DFT results

r²SCAN+U gives monoclinic Tl3MoF6 (#14) a K0 of 34 GPa.
isotropic Eliashberg theory in r²SCAN predicts that trigonal Au2In3 (#164) has an isotropic Eliashberg Tc of 1.6 K.
isotropic Eliashberg theory in PBEsol predicts that cubic MgAl3 (#221) has an isotropic Eliashberg Tc of 0.4 K.
r2SCAN predicts that a (0001)-oriented hexagonal WSi2 surface (#180) has a γ_surf of 2.03 J m-2.
r2SCAN gives tetragonal TaNb9O (#123) a K0 of 186 GPa.
r²SCAN+U predicts that orthorhombic RbCuO (#63) has a shear modulus μ of 9 GPa and a Young's modulus of 25 GPa.
a learned potential, harmonic, on a structure that the potential relaxed and DFT didn't gives rhombohedral SnGe2N4 (#166) a lowest Γ-point optical phonon frequency from a machine-learned potential (negative if imaginary) of 99 cm-1, a highest Γ-point phonon frequency without LO-TO splitting (machine-learning potential) of 902 cm-1, a phonon ω_min over cell-doubling q (ML potential, < 0 if imaginary) of 40 cm-1, a most negative phonon frequency (MLIP, 0 if no imaginary modes) of 0 cm-1, a maximum phonon frequency (machine-learning potential) of 904 cm-1 and a mean phonon frequency ⟨ω⟩ (MLIP) of 451 cm-1.
r2SCAN gives cubic ZnBe3Te4 (#215) a max. principal κL (300 K, BTE, r2SCAN) of 24.37 W m-1 K-1.
r2SCAN gives LiAgAl2S4 (I-4) a shear modulus μ of 23 GPa and a Young's modulus of 62 GPa.
r²SCAN+rVV10 predicts that monoclinic LiGaGe2Si5As2 (#11) has a magnetization M of 0.00 μB/atom.
r2SCAN predicts that β-cristobalite SiO2 (#122) has a high-frequency relative permittivity of 2.13, a lowest optical phonon frequency ω_opt(Γ) of 118 cm-1 and a maximum phonon frequency ω_max at Γ (with NAC) of 1259 cm-1. As measured, SiO2 (amorphous) has an electronic permittivity of 2.13.
Boltzmann equation in PET-OMat, on a structure that the potential relaxed and DFT didn't gives monoclinic NpTi2O6 (#12) (temperature: 300) a coherence (tunnelling) conductivity normalised to total κL at room temperature (BTE, MLIP force constants) of 12.00 %, a 4-phonon scattering normalised by total scattering for heat-transporting modes at room temperature (phonon Boltzmann equation, MLFF) of 10.0 %, a Λ50 at room temperature (phonon BTE, MLIP) of 40.4 nm, a lattice thermal conductivity along the a axis at room temperature from the Boltzmann transport equation with a machine learning interatomic potential of 3.60 W m-1 K-1, a κph,b (300 K, MLIP + BTE) of 5.62 W m-1 K-1 and a c-axis κ_lat at room temperature from Boltzmann transport with a machine-learned force field of 3.61 W m-1 K-1.
r2SCAN gives La2AlI2 (P-3m1) a formation energy per atom of -1.09 eV per atom.
r²SCAN+rVV10 gives orthorhombic CdBe4Te5 (#28) (no spin) a calculated density of 5.30 g/cm³ and an atomisation energy per atom of 3.36 eV per atom.
HSE06 gives tetragonal CuBO2 (#122) a calculated direct band gap of 3.10 eV.
r2SCAN predicts that cubic Ba4ScNb3O12 (#229) has a formation energy per atom of -3.26 eV per atom.